First-principles data

NaLi3SiO4 (I41/a), Li vacancy, site 16f at 0.0 0.39 0.32 by r2SCAN with HSE06 band edges (remark: further charges may be stable) -> ZPL (e⁻ capture at q = 0) 4.54 eV, Franck–Condon shift for electron capture at charge 0 1.31 eV, mean energy of the phonons coupled to electron capture by a center of charge 0 79 meV, lower-bound estimate of the Huang–Rhys parameter S for electron trapping in charge state 0 16.7, configuration-coordinate crossing-point barrier for electron capture by the 0 charge state 1.99 eV, peak emission energy Eem for electron capture at charge 0 (if radiative) 3.23 eV
TlNiO₃ (Pnma, no. 62), (100) surface plane, top layer 2 O, then TlO by r2SCAN -> vacuum work function 6.12 eV
cubic CaF₂, lanthanum–lanthanum defect pair (La_Ca–La_Ca) by HSE06 -> binding energy (Fermi level at the host's own trapped hole's level, energy released on pairing) -0.56 eV, binding energy (Fermi level in the middle of the gap, energy released on pairing) -0.56 eV, binding energy (neutral pair from neutral constituents, energy released on pairing) 1.02 eV
β-Ge₃N₄, (0001) surface plane, top layer Ge₃N₄, then Ge₃N₄, from the bulk band edges by HSE06 -> CBM depth below vacuum 3.14 eV
Y3ScO6 (Cmc21), N on O's site, site 4a at 0 0.48 0.83, in the growth that favours it most by r2SCAN with HSE06 band edges -> defect formation energy with EF halfway between the VBM and CBM 1.27 eV
LiNbO3-type MgTiO₃, (112̄0) surface plane, top layer O, then O and O, from the bulk band edges by r2SCAN -> CBM depth below vacuum 3.76 eV
alpha-AlF3 (R-3c), interstitial Fe by HSE06 -> E(3-/-) - E_VBM 10.39 eV, E_CBM - E(3-/-) 0.13 eV
SiO₂ (C222₁, no. 20), (110) surface plane, top layer O, then Si by r2SCAN -> E_surf 1.99 J m⁻² [experimental value: SiO2 (phase not stated): mean surface energy = 0.307 J/m² (silica)]
Zn₀.₆₂₅Mg₀.₃₇₅TiO₃ (R3̄, no. 148), random solid solution by r2SCAN -> average Zn–O bond length 2.12 Å, average Mg–O bond length 2.10 Å
Cs₂WO₄ (Pnma, no. 62), (101) surface plane, top layer 2 O, then Cs, from the bulk band edges by r2SCAN -> IP 6.24 eV
stannite-type Cu₂CdSiTe₄, nickel-for-copper substitution (Ni_Cu) by DD-RSH-CAM -> E(0/+) - E_VBM 0.95 eV, donor ionization energy (0/+) 0.55 eV
LaBi3Se6 (P21/m), Se on Bi's site, site 2e at 0.97 0.25 0.69 by r2SCAN+rVV10 with HSE06 band edges (remark: further charges may be stable) -> ZPL (e⁻ capture at q = +1) 0.83 eV, Franck–Condon shift for electron capture at charge +1 0.50 eV, mean energy of the phonons coupled to electron capture by a center of charge +1 14 meV, lower-bound estimate of the Huang–Rhys parameter S for electron trapping in charge state +1 36.4, configuration-coordinate crossing-point barrier for electron capture by the +1 charge state 0.05 eV